First-principles data

According to LAK on r2SCAN geometries, an O atom (neighbours Ga at 1.92 Å (which has 5 O), Zn at 2.01 Å (4 O), In at 2.15 Å (6 O); 2.89 Å from the defect) at an O vacancy (charge +1; the missing O was bonded to 1 In, 1 Ga and 1 Zn; nearest metals In at 1.5 Å, Zn at 2.1 Å, Zn at 2.8 Å, Ga at 3.2 Å and Ga at 3.4 Å) in amorphous In-Ga-Zn oxide (In:Ga:Zn = 4:2:3) (remark: a learned potential made the glass; this form is never the stable one in HSE06) has a s-orbital spin population in the atom's PAW sphere of 0.006 electrons and a p-orbital spin population in the atom's PAW sphere of 0.054 electrons.
At the r2SCAN+rVV10 level, the reaction Ru(tmm)(CO)3 → C7H5O3Ru* + H* (by C-H scission; Ru(tmm)(CO)3 = tricarbonyl(trimethylenemethane)ruthenium) at a full inhibitor layer of bis(dimethylamino)dimethylsilane (bound by SiMe2(NMe2)2 → SiC6H17N2* + ½ H2; 1.9 per nm²) on bare (0001) face of ruthenium (1.57 nm² cell) (remark: an unconfirmed saddle; the inhibitors move aside, over an unknown barrier) shows a QTAIM charge of the reacting C atom at the transition state of -0.37 e and a QTAIM charge of the reacting H atom at the transition state of -0.06 e.
At the transition-state theory on HSE06-D3(BJ)//r2SCAN+rVV10 level, the reaction PhSH → SPh* + H* (by S-H scission, opening one of the surface's Si-O bonds; PhSH = benzenethiol) on amorphous SiO2 with 4.1 OH/nm² (1.45 nm² cell, gas at 10 Pa) (remark: r2SCAN+rVV10 missed its lab check on sticking probabilities; one patch of a glass that a learned potential made; the product can fall back, so it assumes a further step that takes 1 s; the slab has a lower form; with estimated vibrations) shows a base-10 logarithm of the per-site net rate in s⁻¹ at 150 °C, assuming no competing reactions of -14.8, a base-10 logarithm of the per-site net rate in s⁻¹ at 250 °C, assuming no competing reactions of -14.9, a base-10 logarithm of the per-site net rate in s⁻¹ at 350 °C, assuming no competing reactions of -14.9 and a base-10 logarithm of the per-site net rate in s⁻¹ at 450 °C, assuming no competing reactions of -15.0.
According to PBE0-D3(BJ)//ωB97X-D3(BJ), the SbCl3 + NH3 dissociation channel of the isolated SbCl3(NH3) molecule (remark: not checked against measurements) has a BDE at 0 K of 0.44 eV.
According to r2SCAN ΔSCF, an O atom (neighbours Ga at 1.88 Å (which has 4 O), In at 2.14 Å (5 O), In at 2.40 Å (6 O)) in amorphous phase of In-Ga-Zn-O with 10:1:1 cation stoichiometry (defect-free, quenched sample 4) (remark: not checked against measurements; a learned potential made the glass) has an EB(O 1s) − ⟨EB(O 1s, defect-free film)⟩ of 0.15 eV.
At the HSE06 level, Si on Zn's site in ZnInGaO4 (R3m) (ordered model, charge +2) (remark: its small supercell probably lowers the symmetry) shows a d(Si–O) for the 3 closest O atoms of 1.66 angstrom, a k_stretch(Si–O) for the 3 nearest O atoms of 18.3 eV/Å², a distance between Si and its 4th closest O neighbour of 1.68 angstrom, a k_stretch(Si–O) for the 4th nearest O of 15.7 eV/Å², a distance between Si and its 5th closest O neighbour of 2.66 angstrom and a k_stretch(Si–O) for the 5th nearest O of -2.3 eV/Å².
According to PBE0-D3(BJ)/SMD//B3LYP-D4, H3O⁺-promoted hydrolysis of the Si–O bond of the SiGe oxide model cluster Si(OH)3-OGe(OH)3 in water (3 further explicit waters, etchant at 1 mol/L, associative path) (remark: this method missed its lab check; in ωB97M-V/SMD it lies below a neighboring minimum, so is no barrier from that side; probably too high, as the hydronium must stay beside the bond) has a relative Gibbs energy of TS2 (hydrogen transfer, 25 °C, separated reactants as zero) of 72.7 kJ mol⁻¹ and a ΔG‡ for Si-O bond cleavage via TS3 measured from the separated reactants at 25 °C of 83.2 kJ mol⁻¹.
At the r2SCAN level, an In atom (with a share of the trapped electrons; neighbours O at 2.15, 2.18, 2.18 and 2.23 Å; nearest metal Ga at 2.99 Å; 2.12 Å from the defect) at an O vacancy (charge 0; the missing O was bonded to 2 In, 1 Ga and 1 Zn; nearest metals Ga at 1.8 Å, In at 2.1 Å, In at 2.1 Å, Zn at 2.5 Å and Ga at 3.5 Å) in amorphous phase of In-Ga-Zn-O with 5:1:3 cation stoichiometry (remark: a learned potential made the glass) shows a defect-induced increase in the s-electron population of the atom's sphere of 0.09.